Calculations on the scandium selenide Sc<sub>2</sub>Se<sub>3</sub> [No. 62] ((100)-plane biaxial strain: +2%, cell clamped out of plane) with DFT-PBE yield a hole effective mass (harmonic mean over directions) of 0.510 m_e, a strain energy E<sub>s</sub> of 7.870 meV atom⁻¹ and a mean in-plane stress σ<sub>∥</sub> (positive = tensile) of 2.915 GPa. Calculations on SrSi6N8 [Imm2] (+4.5% shear strain between [001] and [100]) with DFT-PBEsol yield a hole effective mass (harmonic mean over directions) of 1.416 m_e, a strain energy E<sub>s</sub> of 8.717 meV atom⁻¹ and a shear stress τ of 5.264 GPa. Calculations on Ge<sub>2</sub>Si<sub>3</sub> [No. 166] with DFT-PBE (remark: doubtful: the gap is so narrow that the bands may be inverted) yield a hole effective mass (harmonic mean over directions) of 0.129 m_e. With optB88-vdW, we obtain for SrCN<sub>2</sub> [No. 166] (fixed CaCN<sub>2</sub> cell) a hole effective mass (harmonic mean over directions) of 0.726 m_e. With DFT (LDA), we obtain for ScB7N8 [Cm] (remark: doubtful) a hole effective mass (harmonic mean over directions) of 1.620 m_e. With DFT-PBEsol, we obtain for the hafnium titanium oxide HfTiO<sub>4</sub> [No. 4] (uniaxial strain ε = -1% along [100]) (remark: doubtful) a hole effective mass (harmonic mean over directions) of 3.200 m_e. With WC, we obtain for the indium aluminum oxide InAl<sub>3</sub>O<sub>6</sub> [No. 146] a hole effective mass (harmonic mean over directions) of 2.058 m_e. With DFT-PBE, we obtain for the hafnium zirconium tin sulfide Hf<sub>2</sub>ZrSnS<sub>8</sub> [No. 111] (P = 5 GPa) (remark: doubtful) a hole effective mass (harmonic mean over directions) of 0.719 m_e. Calculations on the lanthanum yttrium lutetium oxide La<sub>2</sub>YLuO<sub>6</sub> [No. 156] ((0001) plane strained biaxially by -2%) with DFT-PBE (remark: doubtful) yield a hole effective mass (harmonic mean over directions) of 1.693 m_e. Calculations on the gallium aluminum phosphide GaAlP<sub>2</sub> [No. 156] (+1.6% [0001] uniaxial strain, lateral dimensions fixed) with DFT (r2SCAN) yield a hole effective mass (harmonic mean over directions) of 0.333 m_e. With DFT-PBE, we obtain for SrAl2ZrO6 [P-3m1] a hole effective mass (harmonic mean over directions) of 1.473 m_e. With DFT (LDA), we obtain for Pb3TeO6 [P21/m] (remark: doubtful) a hole effective mass (harmonic mean over directions) of 2.160 m_e. Calculations on KF [Fm-3m] (-1% uniaxial strain along [001]) with DFT-PBEsol (remark: doubtful) yield a hole effective mass (harmonic mean over directions) of 2.654 m_e. Calculations on W<sub>4</sub>S<sub>7</sub>Te [No. 8] (uniaxial strain ε = +0.8% along [100]) with PBE+D3(BJ) yield a hole effective mass (harmonic mean over directions) of 0.741 m_e, a strain energy E<sub>s</sub> of 0.741 meV atom⁻¹ and an applied uniaxial stress (σ > 0 for tension) of 1.690 GPa. Calculations on the zinc tin oxide ZnSn<sub>3</sub>O<sub>4</sub> [No. 99] with DFT (LDA) yield a hole effective mass (harmonic mean over directions) of 0.956 m_e. Calculations on Zn<sub>5</sub>S<sub>3</sub>SeTe [No. 44] with SCAN (remark: doubtful) yield a hole effective mass (harmonic mean over directions) of 0.483 m_e.